Computed values

- a shorted capacitor of polar (Pca21) Hf0.5Zr0.5O2 (001) between O-ended RuO2(100) electrodes, 8 cation planes thick, ordered alloy, rutile RuO2 strained to fit the film, abrupt single-domain model, polarization counted from cubic fluorite, with 1 O added for each outermost cation at its top interface, polarized away from the top interface: PBEsol on r2SCAN+rVV10 geometries (remark: not checked against measurements; an energy is sensitive to spin; the reference film became distorted at an interface; includes any change in the interface's reconstruction) uncorrected ΔEox (stoichiometric → oxidised interface, vs. O2 at 0 K) 0.51 eV per O added
- a shorted capacitor of polar (Pca21) Hf0.5Zr0.5O2 (111) between Pt(111) electrodes, 6 cation planes thick, ordered alloy, fcc Pt strained to fit the film, abrupt single-domain model, polarization counted from cubic fluorite, with 1 O added for each outermost cation at its top interface, polarized away from the top interface: r2SCAN+rVV10 (remark: not checked against measurements; an electrode reconstructed; an energy is sensitive to the k-mesh; an electrode reconstructed in the reference capacitor; includes any change in the interface's reconstruction) uncorrected ΔEox (stoichiometric → oxidised interface, vs. O2 at 0 K) -0.65 eV per O added
- a shorted capacitor of polar (Pca21) Hf0.5Zr0.5O2 (001) between RuAl(110) electrodes, 8 cation planes thick, ordered alloy, CsCl-type RuAl strained to fit the film, abrupt single-domain model, polarization counted from cubic fluorite, with 1/2 O added for each outermost cation at its top interface, polarized away from the top interface: RPBE on r2SCAN+rVV10 geometries (remark: not checked against measurements; includes any change in the interface's reconstruction) uncorrected ΔEox (stoichiometric → oxidised interface, vs. O2 at 0 K) -2.77 eV per O added
- short-circuited TiN(111)/Hf0.5Zr0.5O2(001)/TiN(111) capacitor with a polar Pca2_1 film and N-terminated electrodes, 8 cation planes thick, ordered alloy, rock-salt TiN strained to fit the film, abrupt single-domain model, polarization counted from cubic fluorite, with 1 O added for each outermost cation at its top interface, polarized away from the top interface: spin-polarized r2SCAN+rVV10 on geometries relaxed without spin (remark: not checked against measurements; an electrode reconstructed; an electrode reconstructed in the reference capacitor; includes any change in the interface's reconstruction) uncorrected ΔEox (stoichiometric → oxidised interface, vs. O2 at 0 K) -2.71 eV per O added